formula, case, functional, remark, favoured charge state with the Fermi level at the valence band edge of orthorhombic Hf0.5Zr0.5O2 [e], lowest-formation-energy charge state at the CBM of orthorhombic Hf0.5Zr0.5O2 [e]
V_O + F near the interface of o-Hf0.5Zr0.5O2(100) on amorphous SiO2, at a depth of 5.7 Å in amorphous SiO2 from interface 1, DFT-r2SCAN, one site in one model; shallow levels aren't counted, 1, 0.00